Calculated properties

La3Mg2Ag3 [P63/mcm]
functional: r2SCAN
interstitial electron count per f.u.: 0.11

Ti3Cu2Au [P4mm, #99]
functional: r2SCAN
interstitial electron count per f.u.: 0.22